First-principles data

reaction SiOC(CH3)(CHC(CH3)(O))* → acac* + Si* on Si-terminated NiSi2(111), acac: acetylacetonate by harmonic transition-state theory on r²SCAN+rVV10//rev-vdW-DF2 (remark: the same calculation in rev-vdW-DF2 missed its lab check on barriers) -> log10 k_fwd (s⁻¹) at 200 °C 2.1, log10 k_fwd (s⁻¹) at 300 °C 4.2, log10 k_fwd (s⁻¹) at 400 °C 5.7, log10 of the reverse rate constant in s⁻¹ at 300 °C, per site at unit coverages 5.3
added Cu atom in a-Nb2O5, charge +1, Fermi level at mid-gap, mean over cells' lowest sites by DD-PBE0 on r²SCAN geometries (remark: not checked against measurements; a learned potential made the glass; the glass settled further in some cells) -> dissolution energy with respect to a free Cu atom -3.52 eV